Computed values

hexagonal Fe3Mn [P-6m2] was studied in PW91 (remark: doubtful: it includes the strain energy of another functional's geometry), where its energy difference ΔE with respect to the P2/m phase equals 52.83 meV per atom.